Calculated properties

NbSi$_8$W$_3$ [P4/mmm] was studied in HSE06 (remark: doubtful: it includes the strain energy of another functional's geometry), where its formation energy equals -0.4 eV/atom. Within r2SCAN, tantalum tetratelluride (TaTe$_4$) [P4/mcc] is found to have a bulk modulus of 38 GPa. Within SevenNet-0 (machine-learned potential), CdCu$_2$HfS$_2$Se$_2$ [Fmm2] is found to have a lowest optical phonon at the zone centre (negative if imaginary) of 40.05 cm⁻¹. Within r2SCAN, V3Zn6Al2Ga [C2/m] (-2.25% biaxial strain in the (001) plane) is found to have a density of states within about 0.4 eV of the Fermi level of 0.315 states/eV per atom, an energy relative to the unstrained cell of 13.70 meV/atom and a mean in-plane stress, positive in tension of -7.535 GPa. Within r2SCAN, CSiSn$_2$ [P3m1] (+2% uniaxial deformation along [0001]) is found to have a density of states within about 0.2 eV of the Fermi level of 0.173 states/eV per atom and a mean Fermi velocity of 3.632 10⁵ m/s. Within PBEsol, Mg$_4$S$_3$Te [R3m] (remark: doubtful) is found to have a mean electronic relative permittivity of 4.666 and a long-wavelength refractive index (mean over directions) of 2.160. AsCdRb [P4/nmm] was studied in LDA (remark: doubtful: it includes the strain energy of another functional's geometry), where its formation energy equals -0.5 eV/atom. Ag$_2$CdSeSnTe$_3$ [Cm] was studied in r2SCAN, where its volume equals 32 Å³/atom. MgScAlO4 [R3m] was studied in r²SCAN+rVV10, where its formation energy equals -3.5 eV/atom. Cl$_4$HgTi$_2$ [C2/m] (external pressure of 0.5 GPa) was studied in rVV10, where its lowest optical phonon at the zone centre (negative if imaginary) equals 11.25 cm⁻¹. Within SevenNet-0 (machine-learned potential), F$_6$K$_2$NaZn [Fm$\bar{3}$m] is found to have a longitudinal speed of sound in a polycrystal of 4.604 km/s, a transverse speed of sound in a polycrystal of 2.458 km/s and an elastic Debye temperature of 330.5 K. NaLiMgTe2 [P3m1] was studied in vdW-DF2, where its formation energy equals -1.1 eV/atom.